According to r2SCAN, a neutral Ag vacancy (V(Ag)) (site 4 of 4) in tetragonal Ag9Ga2Sn (P4/mmm, no. 123) (24-atom host supercell) has an avg. 1NN radial relaxation around the defect (+ outward, − inward) of -0.049 Å and a displacement d_max of the most displaced host atom of 0.121 Å. At the PBEsol level, a Ca substitutional on La (Ca(La)) in rhombohedral LaFeO3 (25% Ca doping) shows a density of states within about 0.4 eV of the Fermi energy of 0.501 states/eV per atom, a spin polarization around the Fermi energy of -61.19 %, a net spin magnetization integrated over the cell of 11.8 Bohr magnetons and a max. atomic spin moment m_s of 2.509 Bohr magnetons. At the r²SCAN+D4 level, a (010) slab of monoclinic Ba2SiO2S2 (P21/m, no. 11) (15.1 Å thick layer) (remark: doubtful: the cell isn't fully relaxed) shows an electron affinity χ of 2.0 eV. According to HSE06, a neutral Ba vacancy in BaClBr (Pnma) (24-atom cell) has a calculated largest gap near E_F of 3.079 eV and a calculated occupied-unoccupied gap of 3.079 eV. According to PET-OMat-S (machine-learned potential), hexagonal Zr6FeAs2 (P-62m, no. 189) has a K_0 of 117 GPa. At the r²SCAN+SOC level, a Nb substitutional on Ta (Nb(Ta)) (next to 10 Co and 2 Rh) in monoclinic Ta3RhCo8 (P2/m, no. 10) (1/6 substitution) shows a density of states within about 0.4 eV of the Fermi energy of 0.806 states/eV per atom. At the HSE06 level, a 2D sheet of P2WO8 shows a calculated largest gap near E_F of 2.903 eV and a calculated occupied-unoccupied gap of 2.903 eV. At the PBEsol level, a (010) slab of monoclinic Pd2AsTe (P21/c, no. 14) (12.9 Å thick layer) shows a density of states within about 0.2 eV of the Fermi energy of 0.528 states/eV per atom.